a single Sb adatom at a B step (with a triangular microfacet) of Pt(111) by transition-state theory on PBEsol (remark: the same calculation in r2SCAN+rVV10 missed its lab check on barriers) → k_terrace per path for hopping (T = 25 °C) 1.5e+07 s⁻¹, k_terrace per path for hopping (T = 100 °C) 1.6e+08 s⁻¹, k_terrace per path for hopping (T = 250 °C) 2.6e+09 s⁻¹, k_terrace per path for hopping (T = 400 °C) 1.2e+10 s⁻¹